DFT results

DFT (r2SCAN) gives a (111)-oriented surface of antifluorite SnMg$_{2}$ (Fm-3m) (15.6 Å thick layer) (remark: doubtful: it includes the strain energy of another functional's geometry) a surface energy γ of 0.5 J/m2.
WC predicts that the (010) surface of CoPd2Ni3 (Amm2) (5.6 Å film) has a total magnetic moment per atom of 0.8 μB/atom.
hybrid DFT (HSE06) predicts that a (010)-oriented surface of TiO$_{2}$ (Pnma) (7.5 Å thick layer) has an ionization potential of 8.8 eV. In experiments on TiO2 (phase not stated), the ionisation energy is 7.3 eV.
MACE-MPA-0+D3(BJ) (machine-learned potential) predicts that a freestanding sheet of HAlO$_{2}$ (Cmc2$_{1}$) (2-layer) has a cleavage energy E$_{cl}$ of 1.1 J/m2.
DFT-PBEsol predicts that a neutral vacancy on the lithium sublattice (site 2 of 2) in NbTaLi$_{2}$O$_{6}$ (R3) (cell size N$_{atoms}$ = 40) has an average outward movement of the atoms coordinating the defect site of 0.109 Å and a greatest distance moved by any host atom of 0.144 Å.
DFT-PBEsol predicts that K2Se3 (Cmc21) (remark: doubtful) has an average high-frequency dielectric constant of 8.418 and a long-wavelength index of refraction (isotropic average) of 2.901.
DFT (LDA) gives AlSc$_{3}$ (Pm-3m) a density of states within about 0.2 eV of the Fermi energy of 1.377 states/eV per atom and an average Fermi velocity of 2.329 10⁵ m/s.
PET-OMat-S+D3(BJ) (machine-learned potential) gives a freestanding sheet of WMo$_{3}$S$_{8}$ (remark: doubtful: the cell and its end members may not have kept one structure) a mixing enthalpy ΔH$_{mix}$ with respect to MoS$_{2}$ and WS$_{2}$ in the same 2D structure of -0.676 meV per atom.
rev-vdW-DF2 gives a sheet of Hf2SSe3 (Pm) (3 layers) a m$_{h}$* (harmonic average over directions) of 0.190 m₀.
DFT-PBE gives a (11-20)-oriented surface of SnGe$_{2}$SeTe$_{2}$ (P3m1) (8.5 Å thick layer) a mean nearest-neighbour (NN) spacing of 2.740 Å, a slab thickness d between the centres of the outermost atoms of 6.593 Å and a shortest interatomic distance of 2.634 Å.
optB86b-vdW gives Sc$_{2}$PCl$_{3}$ (P4/mmm) a density of states within about 0.4 eV of the Fermi energy of 0.280 states/eV per atom.
PET-OMAD-S (machine-learned potential) predicts that Zn$_{2}$Cd$_{2}$Se$_{3}$Te (Cm) has a minimum optical phonon frequency ω$_{min}$ at the Γ point (imaginary modes negative) of 28.02 cm-1.